Task: estimate the scalar-relativistic r2SCAN result for a free pair of neutral scandium and cobalt atoms (best candidate found for the electronic ground state).
Answer: energy of the next electron configuration found above the lowest (0.2 Å apart) 0.73 eV, energy of the next electron configuration found above the lowest (0.35 Å apart) 0.69 eV, energy of the next electron configuration found above the lowest (0.4 Å apart) 0.27 eV, energy of the next electron configuration found above the lowest (0.45 Å apart) 0.30 eV, energy of the next electron configuration found above the lowest (0.5 Å apart) 0.14 eV and energy of the next electron configuration found above the lowest (0.6 Å apart) 0.74 eV

Task: estimate the scalar-relativistic r2SCAN result for a free pair of neutral neon and osmium atoms (best candidate found for the electronic ground state).
Answer: energy of the next electron configuration found above the lowest (2.6 Å apart) 0.16 eV, energy of the next electron configuration found above the lowest (2.8 Å apart) 0.09 eV and energy of the next electron configuration found above the lowest (3 Å apart) 0.05 eV

Task: estimate the scalar-relativistic r2SCAN result for an isolated pair of neutral Si and La atoms (lowest electronic state found).
Answer: energy of the next electron configuration found above the lowest (0.7 Å apart) 0.36 eV, energy of the next electron configuration found above the lowest (0.8 Å apart) 0.43 eV, energy of the next electron configuration found above the lowest (0.9 Å apart) 0.55 eV, energy of the next electron configuration found above the lowest (1 Å apart) 0.38 eV, energy of the next electron configuration found above the lowest (1.3 Å apart) 0.54 eV and energy of the next electron configuration found above the lowest (1.4 Å apart) 0.07 eV

Q: What does scalar-relativistic r2SCAN give for a free pair of neutral niobium and bismuth atoms (best candidate found for the electronic ground state)?
A: The energy of the next electron configuration found above the lowest (2 Å apart) is 0.10 eV, the energy of the next electron configuration found above the lowest (2.2 Å apart) is 0.56 eV and the energy of the next electron configuration found above the lowest (2.4 Å apart) is 0.61 eV.

Task: estimate the scalar-relativistic r2SCAN result for a free pair of neutral cesium and lanthanum atoms (best candidate found for the electronic ground state).
Answer: energy of the next electron configuration found above the lowest (1 Å apart) 0.28 eV, energy of the next electron configuration found above the lowest (1.1 Å apart) 0.12 eV, energy of the next electron configuration found above the lowest (1.2 Å apart) 0.18 eV, energy of the next electron configuration found above the lowest (1.3 Å apart) 0.03 eV, energy of the next electron configuration found above the lowest (1.4 Å apart) 0.03 eV and energy of the next electron configuration found above the lowest (1.5 Å apart) 0.46 eV

Task: estimate the scalar-relativistic r2SCAN result for a free pair of neutral oxygen and palladium atoms (best candidate found for the electronic ground state).
Answer: energy of the next electron configuration found above the lowest (1.5 Å apart) 0.16 eV and energy of the next electron configuration found above the lowest (1.6 Å apart) 0.15 eV

Task: estimate the scalar-relativistic r2SCAN result for a free pair of neutral tungsten and gold atoms (best candidate found for the electronic ground state).
Answer: energy of the next electron configuration found above the lowest (1.8 Å apart) 0.66 eV, energy of the next electron configuration found above the lowest (2 Å apart) 0.91 eV, energy of the next electron configuration found above the lowest (2.2 Å apart) 0.84 eV and energy of the next electron configuration found above the lowest (2.4 Å apart) 0.80 eV

Q: What does scalar-relativistic r2SCAN give for a free pair of neutral sulfur and tellurium atoms (best candidate found for the electronic ground state)?
A: The energy of the next electron configuration found above the lowest (0.25 Å apart) is 0.95 eV, the energy of the next electron configuration found above the lowest (0.3 Å apart) is 0.19 eV, the energy of the next electron configuration found above the lowest (0.35 Å apart) is 0.29 eV, the energy of the next electron configuration found above the lowest (0.45 Å apart) is 0.01 eV, the energy of the next electron configuration found above the lowest (0.6 Å apart) is 0.02 eV and the energy of the next electron configuration found above the lowest (0.7 Å apart) is 0.41 eV.

Q: What does scalar-relativistic r2SCAN give for a free pair of neutral phosphorus and silver atoms (best candidate found for the electronic ground state)?
A: The energy of the next electron configuration found above the lowest (0.3 Å apart) is 0.47 eV, the energy of the next electron configuration found above the lowest (0.8 Å apart) is 0.25 eV, the energy of the next electron configuration found above the lowest (0.9 Å apart) is 0.92 eV, the energy of the next electron configuration found above the lowest (1 Å apart) is 0.28 eV, the energy of the next electron configuration found above the lowest (1.1 Å apart) is 0.27 eV and the energy of the next electron configuration found above the lowest (1.2 Å apart) is 0.64 eV.

Task: estimate the scalar-relativistic r2SCAN result for an isolated pair of neutral V and Pt atoms (lowest electronic state found).
Answer: energy of the next electron configuration found above the lowest (2 Å apart) 0.24 eV

Q: What does scalar-relativistic r2SCAN give for a free pair of neutral neon and barium atoms (best candidate found for the electronic ground state)?
A: The energy of the next electron configuration found above the lowest (1 Å apart) is 0.04 eV, the energy of the next electron configuration found above the lowest (1.1 Å apart) is 0.13 eV, the energy of the next electron configuration found above the lowest (1.2 Å apart) is 0.28 eV, the energy of the next electron configuration found above the lowest (1.3 Å apart) is 0.43 eV, the energy of the next electron configuration found above the lowest (1.4 Å apart) is 0.54 eV and the energy of the next electron configuration found above the lowest (1.5 Å apart) is 0.61 eV.

Q: What does scalar-relativistic r2SCAN give for a pair of neutral Co atoms in vacuum (best candidate found for the electronic ground state)?
A: The energy of the next electron configuration found above the lowest (0.25 Å apart) is 0.12 eV, the energy of the next electron configuration found above the lowest (0.3 Å apart) is 0.09 eV, the energy of the next electron configuration found above the lowest (0.35 Å apart) is 0.26 eV, the energy of the next electron configuration found above the lowest (0.45 Å apart) is 0.26 eV, the energy of the next electron configuration found above the lowest (0.5 Å apart) is 0.33 eV and the energy of the next electron configuration found above the lowest (0.6 Å apart) is 0.42 eV.

Q: What does scalar-relativistic r2SCAN give for a free pair of neutral strontium and silver atoms (best candidate found for the electronic ground state)?
A: The energy of the next electron configuration found above the lowest (1.4 Å apart) is 0.28 eV, the energy of the next electron configuration found above the lowest (1.5 Å apart) is 0.11 eV, the energy of the next electron configuration found above the lowest (1.6 Å apart) is 0.05 eV, the energy of the next electron configuration found above the lowest (1.8 Å apart) is 0.34 eV, the energy of the next electron configuration found above the lowest (2 Å apart) is 0.61 eV and the energy of the next electron configuration found above the lowest (2.2 Å apart) is 0.85 eV.

Q: What does scalar-relativistic r2SCAN give for an isolated pair of neutral Fe and Co atoms (lowest electronic state found)?
A: The energy of the next electron configuration found above the lowest (1.5 Å apart) is 0.47 eV, the energy of the next electron configuration found above the lowest (1.6 Å apart) is 0.77 eV, the energy of the next electron configuration found above the lowest (1.8 Å apart) is 0.24 eV and the energy of the next electron configuration found above the lowest (2 Å apart) is 0.16 eV.

Task: estimate the scalar-relativistic r2SCAN result for a free pair of neutral germanium and selenium atoms (best candidate found for the electronic ground state).
Answer: energy of the next electron configuration found above the lowest (0.45 Å apart) 0.66 eV, energy of the next electron configuration found above the lowest (0.5 Å apart) 0.66 eV, energy of the next electron configuration found above the lowest (0.6 Å apart) 0.06 eV and energy of the next electron configuration found above the lowest (0.7 Å apart) 0.68 eV

Task: estimate the scalar-relativistic r2SCAN result for a free pair of neutral silicon and iodine atoms (best candidate found for the electronic ground state).
Answer: energy of the next electron configuration found above the lowest (0.9 Å apart) 0.42 eV, energy of the next electron configuration found above the lowest (1 Å apart) 0.54 eV and energy of the next electron configuration found above the lowest (1.1 Å apart) 0.79 eV

Task: estimate the scalar-relativistic r2SCAN result for an isolated pair of neutral Ne and W atoms (lowest electronic state found).
Answer: energy of the next electron configuration found above the lowest (0.7 Å apart) 0.60 eV, energy of the next electron configuration found above the lowest (1.2 Å apart) 0.11 eV, energy of the next electron configuration found above the lowest (1.3 Å apart) 0.38 eV, energy of the next electron configuration found above the lowest (1.8 Å apart) 0.36 eV, energy of the next electron configuration found above the lowest (2 Å apart) 0.23 eV and energy of the next electron configuration found above the lowest (2.2 Å apart) 0.57 eV

Task: estimate the scalar-relativistic r2SCAN result for a free pair of neutral zirconium and iodine atoms (best candidate found for the electronic ground state).
Answer: energy of the next electron configuration found above the lowest (0.5 Å apart) 0.65 eV, energy of the next electron configuration found above the lowest (0.6 Å apart) 0.74 eV, energy of the next electron configuration found above the lowest (1.1 Å apart) 0.81 eV, energy of the next electron configuration found above the lowest (1.2 Å apart) 0.56 eV, energy of the next electron configuration found above the lowest (1.3 Å apart) 0.26 eV and energy of the next electron configuration found above the lowest (1.4 Å apart) 0.26 eV

Q: What does scalar-relativistic r2SCAN give for a free pair of neutral magnesium and mercury atoms (best candidate found for the electronic ground state)?
A: The energy of the next electron configuration found above the lowest (0.25 Å apart) is 0.97 eV, the energy of the next electron configuration found above the lowest (0.3 Å apart) is 0.01 eV, the energy of the next electron configuration found above the lowest (0.35 Å apart) is 0.54 eV, the energy of the next electron configuration found above the lowest (0.45 Å apart) is 0.96 eV, the energy of the next electron configuration found above the lowest (0.5 Å apart) is 0.45 eV and the energy of the next electron configuration found above the lowest (0.6 Å apart) is 0.79 eV.

Task: estimate the scalar-relativistic r2SCAN result for a free pair of neutral lithium and niobium atoms (best candidate found for the electronic ground state).
Answer: energy of the next electron configuration found above the lowest (1.5 Å apart) 0.52 eV, energy of the next electron configuration found above the lowest (1.6 Å apart) 0.72 eV, energy of the next electron configuration found above the lowest (1.8 Å apart) 0.63 eV, energy of the next electron configuration found above the lowest (2 Å apart) 0.48 eV and energy of the next electron configuration found above the lowest (2.2 Å apart) 0.32 eV

Task: estimate the scalar-relativistic r2SCAN result for a free pair of neutral yttrium and technetium atoms (best candidate found for the electronic ground state).
Answer: energy of the next electron configuration found above the lowest (0.35 Å apart) 0.99 eV, energy of the next electron configuration found above the lowest (0.4 Å apart) 0.24 eV, energy of the next electron configuration found above the lowest (0.45 Å apart) 0.23 eV, energy of the next electron configuration found above the lowest (0.5 Å apart) 0.23 eV, energy of the next electron configuration found above the lowest (0.6 Å apart) 0.98 eV and energy of the next electron configuration found above the lowest (1.6 Å apart) 0.65 eV

Q: What does scalar-relativistic r2SCAN give for a free pair of neutral helium and yttrium atoms (best candidate found for the electronic ground state)?
A: The energy of the next electron configuration found above the lowest (0.7 Å apart) is 0.37 eV, the energy of the next electron configuration found above the lowest (0.8 Å apart) is 0.16 eV, the energy of the next electron configuration found above the lowest (0.9 Å apart) is 0.03 eV, the energy of the next electron configuration found above the lowest (1 Å apart) is 0.04 eV, the energy of the next electron configuration found above the lowest (1.1 Å apart) is 0.10 eV and the energy of the next electron configuration found above the lowest (1.2 Å apart) is 0.15 eV.

Q: What does scalar-relativistic r2SCAN give for an isolated pair of neutral He and Ba atoms (lowest electronic state found)?
A: The energy of the next electron configuration found above the lowest (0.35 Å apart) is 0.25 eV, the energy of the next electron configuration found above the lowest (0.4 Å apart) is 0.50 eV, the energy of the next electron configuration found above the lowest (0.45 Å apart) is 0.31 eV, the energy of the next electron configuration found above the lowest (0.5 Å apart) is 0.10 eV, the energy of the next electron configuration found above the lowest (0.6 Å apart) is 0.10 eV and the energy of the next electron configuration found above the lowest (0.7 Å apart) is 0.18 eV.

Task: estimate the scalar-relativistic r2SCAN result for a free pair of neutral potassium and ruthenium atoms (best candidate found for the electronic ground state).
Answer: energy of the next electron configuration found above the lowest (0.3 Å apart) 0.72 eV, energy of the next electron configuration found above the lowest (0.35 Å apart) 0.16 eV, energy of the next electron configuration found above the lowest (1 Å apart) 0.75 eV, energy of the next electron configuration found above the lowest (1.1 Å apart) 0.24 eV, energy of the next electron configuration found above the lowest (1.2 Å apart) 0.72 eV and energy of the next electron configuration found above the lowest (1.3 Å apart) 0.27 eV